First-principles data

freestanding (011)-oriented monoclinic HfO2 (P21/c) thin film with a thickness of 8 cation layers, exchange of one O for 2 F on both faces, 1 per face per 37 Å² cell by r²SCAN on r²SCAN+rVV10 geometries (remark: not checked against measurements) => surface energy γ (mean of both faces, relative to the crystal and free HF and H2O at 0 K) 0.28 J/m2, energy above the monoclinic bulk (space group P21/c), with HF and H2O referenced to the free molecules at 0 K 79.9 meV per cation, reaction energy ΔEr of the pristine film with HF, releasing H2O, per O replaced by 2 F (negative if favourable) -3.436 eV, unsigned vacuum potential jump ΔV_vac between opposite faces 0.00 eV
freestanding Hf0.5Zr0.5O2 membrane with (110) faces and 6 cation layers, derived from the tetragonal P42/nmc polymorph, indexed on a 3.6 × 3.6 × 5.2 Å cell, Hf and Zr in alternate planes, at +1.5% biaxial strain, bare, held to its symmetry by LDA on r²SCAN+rVV10 geometries (remark: not checked against measurements; keeps its phase only while its symmetry is held) => surface energy γ (mean of both faces, relative to the equally strained crystal) 2.26 J/m2, E_rel (ref. bulk m-phase, P21/c, at zero strain) 767.9 meV per cation, unsigned vacuum potential jump ΔV_vac between opposite faces 0.00 eV
freestanding (010)-oriented monoclinic ZrO2 (P21/c) thin film with a thickness of 6 cation layers, before adsorption by PBEsol on r²SCAN+rVV10 geometries (remark: not checked against measurements) => surface energy γ (mean of both faces) 1.33 J/m2, relative energy with the bulk monoclinic (P21/c) phase set to zero 371.0 meV per cation, unsigned vacuum potential jump ΔV_vac between opposite faces 0.00 eV